Calculated properties

Formula	Symmetry	Case	Method	Remark	Result
amorphous SiO2 with 4.1 OH per nm²	-	reaction C11H19O2* + H* → Hthd at a full inhibitor layer of 2,2,6,6-tetramethyl-3,5-heptanedione (enol) (bound by Hthd + OH* → C11H19O2* + H2O; 1.4 per nm²), 1.45 nm² cell	transition-state theory on r2SCAN+rVV10	this method missed its lab check on layers' densities and losses; one patch of a glass that a learned potential made; the reference surface relaxed to a lower form; the slab has a lower form	base-10 logarithm of the product desorption rate constant in s⁻¹ at 250 °C 7.8
Al3 Nb1	I4/mmm	(213) surface, outer planes as cut: Al/Al/Nb/Al at depths of 0.0/0.4/0.7/1.1 Å, axes: 3.8 × 3.8 × 8.6 Å	r2SCAN+rVV10//rev-vdW-DF2	not checked against measurements	work function Φ 4.24 eV
Ru	P63/mmc	cleavage on the (0001) plane, cut between atomic planes 2.13 Å apart	r2SCAN+rVV10 on r2SCAN geometries	not checked against measurements	relaxed work of separation W_sep in the 1×1 surface cell (both surfaces combined) 6.50 J/m2; ideal work of separation W_sep to create two unrelaxed surfaces 6.70 J/m2; rigid-block cohesive strength estimated at the separation of maximum traction in r2SCAN 42.1 GPa
gaseous Mo(SiMe3)F5	-	name: pentafluoro(trimethylsilyl)molybdenum	r2SCAN-D4//ωB97X-D3(BJ)	not checked against measurements; the neutral has a lower form	vertical IE 9.19 eV; IP_ad (cation rearranges during geometry optimization) 6.43 eV; vertical electron affinity 2.03 eV
CH2CH adsorbed on Cu(111)	-	-	optB88-vdW//rev-vdW-DF2	the same calculation in rev-vdW-DF2 missed its lab check	E_form using CH4 gas and H2 gas as references 2.80 eV
aqueous process that converts HF + Sc(OH)2(OScF2(H2O))(H2O) to ScF3(H2O) + Sc(OH)3(H2O)	-	purely implicit solvation in pure water, undissociated molecules at 1 M	DLPNO-CCSD(T)/CBS//B3LYP-D4 plus ωB97M-V/SMD solvation	checked against only a few measurements; the continuum hydrates HF too weakly	G(products) − G(reactants) at 25 °C -24.9 kJ mol⁻¹
a-In–Ga–Zn–O with cation ratio In:Ga:Zn = 2:1:1	-	Ga atom (bonded to 4 O; 2.68 Å from the defect) at an O vacancy holding one H (charge -1; as H on metal; the missing O was bonded to 1 In and 2 Ga; nearest metals Ga at 1.8 Å, In at 2.1 Å, Ga at 2.7 Å, In at 3.2 Å and Zn at 3.3 Å)	HSE06 on r2SCAN geometries	such values missed their lab check; a learned potential made the glass; it may ionize in a larger cell; metals trap two of the electrons, and in HSE06 such forms are almost never as stable as charge +1; includes a lasting rearrangement of the glass	gallium-71 quadrupolar coupling C_Q 24.8 MHz
gaseous [NbCl5]2	-	name: niobium pentachloride dimer	ωB97M-V//ωB97X-D3(BJ)	-	Cl 3p character of the orbital vacated on vertical ionization 97 %; r_rms of the orbital vacated on vertical ionisation 2.7 Å
interstitial O in amorphous In-Ga-Zn oxide (In:Ga:Zn = 3:1:1)	-	at a site where it rests at charge 0 as a peroxide ion, with O bonded to In at 2.19 Å, In at 2.25 Å, and O bonded to Zn at 2.05 Å, In at 2.23 Å	DD-PBE0	a learned potential made the glass; not checked against measurements, and a related check on crystals missed; a single hole may be bound too weakly; one site in one model; includes a lasting rearrangement of the glass	(2-/-) level's depth below the conduction band minimum 1.37 eV; (2-/-) level relative to the valence band maximum 1.60 eV
a-In–Ga–Zn–O with cation ratio In:Ga:Zn = 1:3:2	-	Zn atom (bonded to 4 O at 1.87 to 2.17 Å), defect-free, melt-quenched sample 3	r2SCAN	such values missed their lab check; a learned potential made the glass	⁶⁷Zn NQCC (C_Q) 28.2 MHz; electric field gradient asymmetry parameter 0.66
the gas-phase dissociative ionization e⁻ + RuCpH(CO)2 → RuCp(CO)2 + H⁺ + 2 e⁻	-	-	PBE0-D3(BJ)//ωB97X-D3(BJ)	not checked against measurements	0 K thermochemical limit for the reaction 16.70 eV
Mo adatom on the S side of free-standing monolayer Janus 2H-MoSSe	-	-	dielectric-dependent range-separated hybrid r2SCAN	the same atoms are lower as another defect; such values missed their lab check	(0/+) level relative to the valence band maximum 1.69 eV; (0/+) level's depth below the conduction band minimum 0.91 eV; vacuum-referenced (+1/0) charge transition level -4.65 eV
gaseous Ti(MeCp)F3	-	-	PBE0-D3(BJ)	-	electric dipole moment 3.89 D; HOMO level -7.67 eV; theoretical ε_LUMO − ε_HOMO 5.76 eV; ZPE 314.0 kJ mol⁻¹; absolute entropy at 298 K (standard state) 424 J/(mol K); harmonic ν̃ of the most intense IR band 723 cm-1
monoclinic (P21/c) Hf0.5Zr0.5O2 with Gd on 6.25% of the cation sites, Ga on 6.25% of the cation sites and compensating vacancies on 3.12% of the O sites	-	stress-free, one quasi-random Hf14Zr14Gd2Ga2O62 cell	r2SCAN+rVV10	not checked against measurements	total energy difference with respect to the polar Pca2_1 polymorph -21.2 meV per formula unit
Si0.5Ge0.5(100)-(2×1), with one H on each dimer atom	-	etch step (*Ge)(*Si)Si(OH)2 + H2O(g) → (*Ge)Si(OH)3 + *SiH (H2O breaking the Si-Si back bond; once the site has reacted with 1 H2O), at the Si that starts bonded to O at 1.64, O at 1.65, Si at 2.36 and Ge at 2.41 Å, whose 2.36 Å bond breaks, 1.22 nm² cell	HSE06-D3(BJ)//r2SCAN+rVV10 with a CCSD(T) cluster correction	r2SCAN+rVV10 missed its lab check on barriers; one random arrangement of the alloy	barrier height ΔE‡ above the adsorbed pre-reaction complex 1.41 eV; ΔE‡ measured from the separated reactants 0.99 eV; reverse activation barrier 1.93 eV
β-Si3N4(0001) with 6.0 NH2 and 6.0 NH per nm²	-	Ti atom (in C6H18N3Ti; bonded to 3 N, and to N of the surface) of the adsorbed product of the step N-H* + Ti(NMe2)4 → N-Ti(NMe2)3* + HNMe2, coverage 0.67 per nm²	r2SCAN ΔSCF on r2SCAN+rVV10 geometries	its lab check passed, but had no case like this; its calibration, in a metal, may not carry over; the product may have lower forms; less sure, as electrons probably drifted into a level that the hole pulls down; less sure for a transition metal in a compound	Ti 2p3/2 XPS binding energy referred to the vacuum level of the surface before adsorption and calibrated to a single measured peak 459.99 eV
reaction SnCl3(NiPr2)(g) + e⁻ → SnCl2(NiPr2)⁺(g, loosely bound complex) + Cl⁻(g) + e⁻	-	-	B2GP-PLYP-D3(BJ)//ωB97X-D3(BJ)	not checked against measurements	0 K thermochemical limit for the reaction 5.35 eV
COS on Si(100)-(2×1) where every dimer carries one OH on one atom and one H on the other, the OH always on the same side of the row	-	coverage 0.85 per nm², reacted: its O on 1 Si, its C on 1 Si, inserted into a surface bond, and in the surface 1 Si-Si bond opened	HSE06-D3//r2SCAN+rVV10	not checked against measurements; other products may be lower	reactive adsorption energy from the gas (negative if exothermic) -0.65 eV
gaseous SnH3(CF3)	-	name: trihydrido(trifluoromethyl)tin	binary-encounter-Bethe (BEB) theory on Hartree-Fock orbitals with an ωB97M-V threshold	not checked against measurements	electron collisional ionisation rate coefficient in a Maxwellian plasma with kT_e = 2 eV 9e-17 m³/s; electron collisional ionisation rate coefficient in a Maxwellian plasma with kT_e = 3 eV 9.6e-16 m³/s; electron collisional ionisation rate coefficient in a Maxwellian plasma with kT_e = 5 eV 7.8e-15 m³/s; electron collisional ionisation rate coefficient in a Maxwellian plasma with kT_e = 10 eV 4.8e-14 m³/s
single Rh adatom on the Rh_0.75Au_0.25 surface alloy on Rh(111) (alloyed in the top layer only)	-	-	PBEsol	not checked against measurements; functionals disagree on its spin; the added element's arrangement is assumed	lowest-barrier direction's hop activation energy 0.728 eV
AlEt3 adsorbed on amorphous InGaZnO4 with 6.9 OH per nm²	-	coverage 0.86 per nm², intact	r2SCAN+rVV10	one small patch, and a learned potential made the glass; the surface is metastable, as it has a lower form; at best metastable, as a reacted form is lower in r2SCAN+rVV10	E_def,surf 0.23 eV; ΔE_def of the adsorbate 0.36 eV; interaction energy (E_int) of the distorted fragments, adsorbate and surface -2.67 eV; non-local van der Waals contribution to the adsorption energy -0.54 eV
an isolated pair of neutral Sb and Te atoms	-	lowest electronic state found, spin-unrestricted	scalar-relativistic Hartree-Fock	unlike r2SCAN's	number of spin-up minus spin-down electrons with the atoms 0.8 Å apart 5
perovskite phase of KNbO3	-	R3m, cell relaxed at zero pressure, pseudocubic frame with a ≤ b ≤ c	r2SCAN+rVV10	not checked against measurements; one mode may be slightly unstable	mean angle subtended at a shared anion by adjacent octahedral cations 171.6 °; largest cell-angle deviation Δθ_max from 90° 0.1 °
adsorbed CH3C(CH2)CH2 on Al-terminated RuAl(100)	-	-	rev-vdW-DF2	this method missed its lab check	E_form using CH4 gas and H2 gas as references 2.43 eV